zinc-blende InSb [F-43m], Ni on In's site by DFT-HSE06 (remark: this charge state isn't settled) → shortest Ni–Sb bond length, q = -1 2.60 Å, Δr(Ni) from the lattice site, q = -1 0.07 Å